First-principles data

According to GGA-PBEsol, BiO6SbSr [P312] has an E_form of -1.74 eV atom⁻¹.
At the PET-OMAD-S (machine-learned potential) level, delafossite CuO2Sc [R-3m] shows a compression modulus of 143 GPa.